Q: What does PET-OMat-S (machine-learned potential) give for MnTaTi2 (No. 139)?
A: The lowest optical phonon at the zone centre (negative if imaginary) is 100.1 cm⁻¹.

Task: estimate the SevenNet-0 (machine-learned potential) result for CoCu3Mg4 (No. 123).
Answer: lowest optical phonon at the zone centre (negative if imaginary) 58.46 cm⁻¹

Task: estimate the HSE result for Ag4BiSn (No. 216).
Answer: lowest optical phonon at the zone centre (negative if imaginary) 14.93 cm⁻¹

Q: What does SevenNet-0 (machine-learned potential) give for AuPd2V (No. 63) (remark: not the ground state)?
A: The lowest optical phonon at the zone centre (negative if imaginary) is 48.21 cm⁻¹.

Task: estimate the r²SCAN result for Co5Hg (Cmmm).
Answer: lowest optical phonon at the zone centre (negative if imaginary) 98.60 cm⁻¹

Q: What does PET-OMat-S (machine-learned potential) give for Co6NbSi4 (No. 187)?
A: The lowest optical phonon at the zone centre (negative if imaginary) is 109.7 cm⁻¹.

Task: estimate the GGA-PBEsol result for Hf2Mn3Ta (No. 166).
Answer: lowest optical phonon at the zone centre (negative if imaginary) 97.73 cm⁻¹

Task: estimate the r²SCAN result for Na4O5U (No. 87) ([001] axis strained uniaxially by +0.75%).
Answer: lowest optical phonon at the zone centre (negative if imaginary) 121.7 cm⁻¹, mean electronic relative permittivity 3.313, long-wavelength refractive index (mean over directions) 1.820 and birefringence (extraordinary less ordinary index) 0.090